Task: estimate the HSE06+D3 result for Te2Se (space group R3m).
Answer: volume 30.7 Å³/atom

Q: What does DFT-PBEsol give for TiAlO3 (titanium aluminum oxide) (space group R-3) (+1.5% biaxial strain in the (0001) plane)?
A: The volume is 9.7 Å³/atom.